Calculated properties

* fcc iridium (space group No. 225), tantalum substitutional paired with a lattice vacancy, in the lowest form on its migration path: DFT-PBEsol (remark: a rival form or path lies close; this method missed its lab check) defect relaxation volume -2.5 Å³
* solid In(C5H10NOS)(Et)2 (C5H10NOS has SMILES CCN(CC)C(=O)[S-]), molecules joined by long bonds, space group P21/c, 4 formula units per primitive cell: rev-vdW-DF2 (remark: this method missed its lab check on differences between like compounds) vibrational zero-point energy of the vapour relative to the solid -4.7 kJ/mol
* reaction Al(Cp)* → Al* + (Cp)* on Al-terminated θ-CuAl2(001) precovered with 10.9 Al per nm², 1.46 nm² cell: rev-vdW-DF2 dTS(Al-C), breaking bond 2.53 Å, imaginary frequency of the transition state (magnitude, rigid slab) 142 cm⁻¹, q_ads(TS), net Bader charge -0.87 e, ZPE difference between transition state and initial state -0.05 eV
* cleavage of free RuH(CO)₄⁺ into Ru(CO)₄ and H with the charge retained on the H fragment: ωB97M-V//ωB97X-D3(BJ) (remark: not checked against measurements) dissociation energy at 0 K 9.11 eV
* isolated neutral Sr–Ba atom pair, lowest electronic state found, positive if the Ba end is positive: scalar-relativistic r²SCAN net electric dipole at a pair distance of 0.8 Å 0.93 D, net electric dipole at a pair distance of 0.9 Å 1.62 D, net electric dipole at a pair distance of 1 Å 2.53 D, net electric dipole at a pair distance of 1.1 Å 2.74 D, net electric dipole at a pair distance of 1.2 Å 1.51 D, net electric dipole at a pair distance of 1.3 Å -0.19 D
* hydrogen-terminated silicon (110) surface with one H atom on each topmost Si, (dimethylamino)trimethylsilane adsorbed, 1.25 nm² cell, gas at 10 Pa: transition-state theory on optB88-vdW//r²SCAN+rVV10 (remark: not checked against measurements) log10 θeq of the intact molecule at 250 °C, neglecting reactions -7.7
* elementary step Al(C₂H₅)₃F* + * → Al(C₂H₅)₃* + F* on Al₃Ti(110) with Al termination: RPBE//rev-vdW-DF2 (remark: only an estimate, as no saddle converged; a reactant or product has no intact minimum) barrier height from the adsorbed reactant to the transition state 0.68 eV
* free-standing (111) slab of monoclinic (P21/c) ZrO₂ with 5 cation layers, with 1 × (O replaced by 2 Cl) on each face per 49 Å² cell: r²SCAN+rVV10 (remark: not checked against measurements) mean bond length of Cl bound to 1 cation (at the face with the lower vacuum level) 2.47 Å, mean Bader charge of Cl bound to 1 cation (at the face with the lower vacuum level) -0.68 e, average M–Cl_2c bond length at the lower-vacuum-level surface 2.62 Å, average Bader charge of 2-fold cation-coordinated chlorine at the lower-vacuum-level surface -0.68 e, average M–O_2c bond length at the lower-vacuum-level surface 1.98 Å, average Bader charge of 2-fold cation-coordinated oxygen at the lower-vacuum-level surface -1.24 e
* surface reaction cyclo[CH₂CH₂CH₂CH₂CH₂CH](ads) → cyclo[CH₂CH₂CH₂CH₂CHCH](ads) + H(ads) on Mo(321): rev-vdW-DF2 (remark: not checked against measurements) ΔrE for separately adsorbed species -0.57 eV
* gaseous GeH2Br⁺, singlet, cation of: bromogermyl radical: ωB97X-D3(BJ) central atom–ligand distance d(Ge–H) 1.517 Å, Ge–Br distance 2.178 Å, smallest Br–Ge–H bond angle 117 deg, largest ∠Br–Ge–H 118 deg, H–Ge–H valence angle 125 deg
* polar orthorhombic (Pca21) Hf₀.₅Zr₀.₅O₂ with Ca on 6.25% of the cation sites and compensating vacancies on 3.12% of the O sites, (111) film at 0% biaxial strain, one quasi-random Hf15Zr15Ca2O62 cell: DFT-r2SCAN (remark: not checked against measurements) orientationally averaged static dielectric constant, clamped cell 23.5, clamped out-of-plane dielectric constant of the film (static) 23.9, mean electronic dielectric constant 4.73, static dielectric tensor component ε11 at fixed strain, with 1 along the long axis a 20.5, constant-strain static dielectric constant, b-axis component 24.2, εcc(0) at fixed strain, c being the polar axis 25.8
* SiH₃N(CH₃)₂ adsorbed on the W (110) facet: r²SCAN+rVV10//rev-vdW-DF2 (remark: the same calculation in rev-vdW-DF2 missed its lab check on binding energies) Gibbs adsorption energy within the harmonic approximation at 200 °C and 10 Pa -2.31 eV, Gibbs adsorption energy within the harmonic approximation at 300 °C and 10 Pa -2.01 eV, Gibbs adsorption energy within the harmonic approximation at 400 °C and 10 Pa -1.71 eV